{"formula": "gaseous ZnCl(NC4H8)", "case": "name: chloro(pyrrolidino)zinc", "xc": "binary-encounter-Bethe (BEB) theory on G0W0 levels//ωB97X-D3(BJ)", "remark": "this method missed its lab check", "total electron ionization (EI) cross-section maximum [Å²]": 19.3}
{"formula": "gaseous WCl3Br2", "case": "name: dibromotrichlorotungsten", "xc": "binary-encounter-Bethe (BEB) theory on G0W0 levels//ωB97X-D3(BJ)", "remark": "not checked against measurements", "total electron ionization (EI) cross-section maximum [Å²]": 23.8, "peak position of the electron-impact ionization cross section [eV]": 66}